First-principles data

[r²SCAN] lutetium oxide (Lu3O4) [P-1]: volume = 15 Å³/atom